First-principles data

NaCuCrCl6 [C2] by r2SCAN+U shifted to the HSE06 gap -> principal index of refraction at λ = 589 nm with vibration direction 35° from c 1.80, index of refraction at 589 nm along a principal axis tilted 38° from a 1.92, n_b(589 nm) 1.98